crystal & space group & theory & small-sphere absorption in water over the 400–700 nm range [μm²/μm³] & small-sphere absorption in water over the 700–1350 nm range [μm²/μm³] \\
\hline
Hf2PN & P63/mmc & r²SCAN & 14 & 4.7 \\